First-principles data

Crystal; Case; Theory; Remark; Result
amorphous InGaZnO4; "In atom (neighbours O at 2.11, 2.14, 2.17, 2.20 and 2.26 Å; nearest metal In at 3.22 Å; 4.85 Å from the defect) at an O vacancy (charge +1; the missing O was bonded to 2 In, 1 Ga and 1 Zn; nearest metals Ga at 1.7 Å, In at 2.4 Å, Zn at 2.6 Å, In at 2.8 Å and Zn at 3.2 Å)"; HSE06 on r2SCAN geometries; "a learned potential made the glass; this form is never the stable one in HSE06"; "s-like net spin within the atom's PAW radius 0.004 electrons; p-orbital spin population in the atom's PAW sphere 0.002 electrons; d-orbital spin population in the atom's PAW sphere 0.000 electrons"
amorphous gallium-zinc oxide (5:1 Ga:Zn); "Ga atom (neighbours O at 1.82, 1.83 and 1.89 Å; nearest metal Ga at 2.66 Å; 4.67 Å from the defect) with the most spin in its sphere at an O vacancy holding one H (charge 0; as H on metal; the missing O was bonded to 2 Ga and 2 Zn; nearest metals Zn at 1.8 Å, Ga at 1.9 Å, Zn at 2.2 Å, Ga at 2.3 Å and Ga at 3.2 Å)"; LAK on r2SCAN geometries; "a learned potential made the glass; this form is never the stable one in HSE06"; "s-like net spin within the atom's PAW radius 0.085 electrons; p-orbital spin population in the atom's PAW sphere 0.105 electrons; d-orbital spin population in the atom's PAW sphere 0.016 electrons"
amorphous gallium-zinc oxide (1:5 Ga:Zn); "O atom (neighbours Zn at 1.95 Å (which has 4 O), Zn at 2.02 Å (3 O), Zn at 2.05 Å (4 O), Zn at 2.08 Å (4 O); 3.32 Å from the defect) at an O vacancy (charge +1; the missing O was bonded to 4 Zn; nearest metals Zn at 1.8 Å, Zn at 2.0 Å, Zn at 2.2 Å, Zn at 2.7 Å and Zn at 3.6 Å)"; r2SCAN; "a learned potential made the glass; this form is never the stable one in HSE06"; "s-like net spin within the atom's PAW radius 0.003 electrons; p-orbital spin population in the atom's PAW sphere 0.032 electrons"